Crystal & System & Method & Remark & Result \\
\hline
one Mn atom on free-standing graphene with a six-atom hole (one ring) whose 6 rim atoms each carry one H & at the transition state for passing through & r²SCAN+rVV10 & the highest hop lies on one face, not in the crossing & distance of the atom from the monolayer mid-plane 1.32 Å; Bader charge on the Mn atom 0.78 e; Hirshfeld spin moment of Mn 4.69 μ_B; net magnetic moment (spin) 5 μ_B \\
one Pb atom on suspended graphene with a V2 defect whose 4 dangling-bond atoms are exchanged alternately for N and O & where it lands & r²SCAN+rVV10 & this method missed its lab check & distance of the atom from the monolayer mid-plane 1.47 Å \\
one Si atom on free-standing graphene with a single C vacancy whose 3 rim atoms are replaced by N & where it lands & r²SCAN+rVV10 & - & guest–midplane distance 1.15 Å; Si Bader charge 1.67 e; m_Si within the PAW augmentation sphere 0.00 μ_B; distance d(Si–N) from the guest Si to the sheet's closest N 1.83 Å; largest shift in position of a sheet atom 0.47 Å; net spin moment 0.00 μ_B \\
one Ne atom on free-standing graphene with a divacancy whose 4 rim atoms each carry one H & in its physisorption well & r²SCAN+rVV10 & - & guest–midplane distance 2.48 Å; lateral separation from the defect centre 1.54 Å; Ne Bader charge -0.01 e; distance d(Ne–H) from the guest Ne to the sheet's closest H 2.69 Å; distance d(Ne–C) from the guest Ne to the sheet's closest C 3.24 Å; largest shift in position of a sheet atom 0.01 Å \\
free-standing defect-free H-phase MoS₂ monolayer with one Cr adatom, at 2% biaxial tensile strain & where it lands & r²SCAN+rVV10 & this method missed its lab check & distance of the atom from the monolayer mid-plane 2.89 Å \\
one Ga atom on free-standing monolayer 1T-PtSe2 with two Se vacancies, one in each face and as close as they can be & where it lands & r²SCAN+rVV10 & this method missed its lab check & distance of the atom from the monolayer mid-plane 0.90 Å \\
one O atom on free-standing graphene with a divacancy whose 4 rim atoms each carry one H & where it lands & r²SCAN+rVV10 & - & guest–midplane distance 1.27 Å; O Bader charge -0.85 e; m_O within the PAW augmentation sphere 0.00 μ_B; distance d(O–C) from the guest O to the sheet's closest C 1.45 Å; largest shift in position of a sheet atom 0.40 Å; net spin moment 0.00 μ_B \\
lone gallium atom on a free-standing one-layer 1H-MoTe₂ membrane with one vacant Te column (two Te atoms missing) & at the transition state for passing through & r²SCAN+rVV10 & - & distance of the atom from the monolayer mid-plane 1.90 Å; Bader charge on the Ga atom 0.10 e; Hirshfeld spin moment of Ga 0.39 μ_B; net magnetic moment (spin) 1 μ_B; closest Ga–Mo distance 2.59 Å; energy penalty for distorting the sheet 0.69 eV \\
isolated V atom on free-standing monolayer 1H-MoS₂ with one Nb-for-Mo substitution & where it lands & r²SCAN+rVV10 & this method missed its lab check & distance of the atom from the monolayer mid-plane 2.96 Å \\
one Re atom on free-standing monolayer 1H-MoS2 with Nb in place of one Mo & where it lands & r²SCAN+rVV10 & this method missed its lab check & distance of the atom from the monolayer mid-plane 2.82 Å \\
one F atom on free-standing graphene with a trivacancy & where it lands & r²SCAN+rVV10 & - & guest–midplane distance 0.77 Å; F Bader charge -0.67 e; m_F within the PAW augmentation sphere 0.00 μ_B; distance d(F–C) from the guest F to the sheet's closest C 1.34 Å; largest shift in position of a sheet atom 0.42 Å; net spin moment 0.00 μ_B \\